1. tetragonal ordered CuIn0.5Al0.5Se2 (space group I-42m), point defect V_Se, in the growth limit that most favours this defect: r2SCAN with HSE06 band edges (remark: further charges may be stable) E_f(q = 0, EF = E_VBM) 1.93 eV
2. CeCo2Ge2 (space group I4/mmm), (001) surface, ending in half a plane of Ce over Ge: r2SCAN meta-GGA m_loc of the uppermost Ce sites 0.99 Bohr magnetons, m_loc of the uppermost Co sites 1.06 Bohr magnetons
3. tetragonal Ge2Hf3 (space group P4/mbm), (110) surface, top layer half a plane of Hf2Ge2, then Ge: r2SCAN meta-GGA work function 4.26 eV
4. orthorhombic ordered Ga0.2Al0.8Sb (space group Imm2), point defect V_Sb, 2b site (0, 0.5, 0.75), under growth conditions most favorable to the defect: r2SCAN+rVV10 with HSE06 band edges (remark: further charges may be stable) E_f(q = +3, EF = E_VBM) 2.85 eV, E_f(q = +2, EF = E_VBM) 2.96 eV, E_f(q = +1, EF = E_VBM) 2.41 eV, E_f(q = 0, EF = E_VBM) 3.04 eV, E_f(q = -1, EF = E_VBM) 3.62 eV, E_f(q = -2, EF = E_VBM) 4.79 eV